First-principles data

monoclinic HfO2 (space group P21/c), interstitial N, net spin 0 μB at charge -1 and 1 μB at charge -2 | HISS (remark: a lower electronic state was found; one charge is never the lowest (negative U); the host also self-traps holes; such values missed their lab check) | classical (Franck-Condon) emission energy for radiative hole capture at charge -2: 1.74 eV
diamond cubic Si, substitutional Sc, net magnetization 1 μB (q = 0), 0 μB (q = -1) | r2SCAN meta-GGA (remark: such energies were too low in their lab check) | Eem for electron capture at q = 0 (vertical, if radiative): 0.40 eV | vertical hole photoionization energy of the defect in charge state 0: 0.37 eV
monoclinic Ga2O3, Ga self-interstitial, net magnetization 1 μB (q = +2), 0 μB (q = +1) | HSE06 hybrid DFT (remark: one charge is never the lowest (negative U); the host also self-traps holes; such energies were too low in their lab check) | classical (Franck-Condon) emission energy for radiative hole capture at charge +1: 2.22 eV
hexagonal GaN, Re replacing Ga, net magnetization 1 μB (q = +3), 2 μB (q = +2) | r2SCAN meta-GGA (remark: such energies were too low in their lab check) | Eem for electron capture at q = +3 (vertical, if radiative): 1.76 eV | vertical hole photoionization energy of the defect in charge state +3: 0.61 eV
4H-SiC, Ni interstitial defect, net magnetization 2 μB (q = +2), 1 μB (q = +1), metastable geometry for q = +1 | HISS (remark: such values missed their lab check) | Eem for electron capture at q = +2 (vertical, if radiative): 2.47 eV | vertical photoionization energy for electron emission from charge state +1: 3.61 eV | classical (Franck-Condon) emission energy for radiative hole capture at charge +1: 0.07 eV | vertical hole photoionization energy of the defect in charge state +2: 1.21 eV
β-Si3N4 (space group P6_3/m, #176), P replacing N, at the N site with 3 Si neighbors (average distance 1.73 Å), spin moment 1 μB in the +1 charge state and 0 μB in the 0 charge state, with the 0 charge state in a metastable structure | DD-r²SCAN (remark: one charge is never the lowest (negative U); such values missed their lab check) | Eem for electron capture at q = +1 (vertical, if radiative): 3.54 eV | vertical photoionization energy for electron emission from charge state 0: 5.14 eV | classical (Franck-Condon) emission energy for radiative hole capture at charge 0: 1.81 eV | vertical hole photoionization energy of the defect in charge state +1: 3.41 eV
monoclinic ZrO2 (space group P2_1/c, #14), O monovacancy, at the O site with 3 Zr neighbors (average distance 2.09 Å), spin moment 1 μB in the +1 charge state and 0 μB in the 0 charge state, with the 0 charge state in a metastable structure | HSE06 hybrid DFT (remark: the host also self-traps holes; such energies were too low in their lab check) | classical (Franck-Condon) emission energy for radiative hole capture at charge 0: 3.21 eV | vertical hole photoionization energy of the defect in charge state +1: 5.01 eV
InGaZnO4 (space group P2/m, #10), O self-interstitial, ordered cation arrangement, net magnetization 1 μB (q = +1), 0 μB (q = 0) | HISS (remark: such values missed their lab check) | Eem for electron capture at q = +1 (vertical, if radiative): 1.17 eV | vertical hole photoionization energy of the defect in charge state +1: 2.88 eV
alpha-quartz SiO2 (space group P3221), Mg on Si's site next to interstitial H, net spin 0 μB at charge +1 and 1 μB at charge 0, in a metastable form at charge +1 | r2SCAN meta-GGA (remark: it has rearranged away from the named sites; such energies were too low in their lab check) | Eem for electron capture at q = +1 (vertical, if radiative): 1.53 eV | vertical hole photoionization energy of the defect in charge state +1: 5.07 eV
zircon-type HfSiO4, Si monovacancy, net magnetization 3 μB (q = +1), 2 μB (q = 0) | DD-r²SCAN (remark: the same atoms are lower as another defect; the spin is unsure; such values missed their lab check) | Eem for electron capture at q = +1 (vertical, if radiative): 4.57 eV | vertical photoionization energy for electron emission from charge state 0: 7.79 eV | classical (Franck-Condon) emission energy for radiative hole capture at charge 0: 0.80 eV | vertical hole photoionization energy of the defect in charge state +1: 4.02 eV
α-Al2O3 (space group R-3c), Rh on Al's site, net spin 2 μB at charge +2 and 1 μB at charge +1 | r2SCAN meta-GGA (remark: such energies were too low in their lab check) | Eem for electron capture at q = +2 (vertical, if radiative): 6.33 eV | vertical hole photoionization energy of the defect in charge state +2: 0.82 eV